* trigonal YPdSn (space group P31m), neutral Pd(Y) defect, vs. pure elements, 27 atoms/cell: MACE-MPA-0 (machine-learned potential) energy of formation 2.20 eV
* tetragonal Ca2Pt3CuGa4 (space group P-4m2), neutral V(Ga) defect (site 1 of 3), vs. pure elements, 30 atoms/cell: r²SCAN+D3(BJ) energy of formation 1.80 eV
* monoclinic Mg4Zn4S7Se (space group Pm), neutral V(S) defect (site 6 of 7), vs. pure elements, 32 atoms/cell: r²SCAN+D3(BJ) (remark: doubtful: it includes the strain energy of another functional's geometry) energy of formation 4.73 eV
* tetragonal Sc2Rh5AlB2 (space group P4/mbm), neutral Rh(Al) defect, vs. pure elements, 40 atoms/cell: PBEsol energy of formation 3.19 eV
* monoclinic TiSn3S4Se4 (space group C2), neutral Cu(i) defect, vs. pure elements, 24 atoms/cell: PBEsol energy of formation -0.74 eV
* monoclinic CaCo5Zn7 (space group C2), neutral Zn(Co) defect (next to 4 Co and 6 Zn), vs. pure elements, 26 atoms/cell: HSE06 (remark: doubtful: it includes the strain energy of another functional's geometry) energy of formation 0.15 eV
* tetragonal SrAu4ZnIn (space group I-4m2), neutral Au(In) defect, vs. pure elements, 28 atoms/cell: PBEsol energy of formation 0.23 eV
* Pd2Ni (space group I4/mmm), neutral H interstitial, 27-atom cell, Pd-rich: SevenNet-0 (machine-learned potential) energy of formation -0.23 eV